| crystal | space group | method | remark | energy relative to the octahedral (1T) structure [meV/atom] |
|---|---|---|---|---|
| PdSe2 | P63/mmc | HSE12 | doubtful: it includes the strain energy of another functional's geometry | 296.9 |
| 2H-TaTe2 | - | PBEsol | doubtful: it includes the strain energy of another functional's geometry | -6.07 |
| SiTe2 | Pa-3 | TPSS | doubtful: it includes the strain energy of another functional's geometry | 149.6 |
| PtTe2 | Pa-3 | r2SCAN+D3(BJ) | - | 163.3 |
| TiS2 | Pa-3 | PET-OMat-S (machine-learned potential) | doubtful: it includes the strain energy of another functional's geometry | 314.0 |
| 2H-VS2 | - | RPA@PBEsol | doubtful: it includes the strain energy of another functional's geometry | -1.98 |
| CrS2 | Fd-3m | SevenNet-l3i5 (machine-learned potential) | doubtful: it includes the strain energy of another functional's geometry | 2.54 |